DFT results

Compound & Space group & System & Theory & Remark & Principal ¹⁷⁷Hf hyperfine value (smallest in size) [MHz] & Principal ¹⁷⁷Hf hyperfine value (middle in size) [MHz] & Principal ¹⁷⁷Hf hyperfine value (largest in size) [MHz] \\
\hline
HfO2 & Pca21 & Si on Hf's site next to Y on Hf's site, charge 0, spin 1/2, about C1 symmetry, nucleus: Hf with 7 O at 2.08 to 2.34 Å, 3.38 Å from the atom with the most spin & DFT-HSE06 & a lower, rearranged state exists; the electron may be partly the host's own; the isotropic part lacks core polarization & -10.4 & -11.1 & -11.7 \\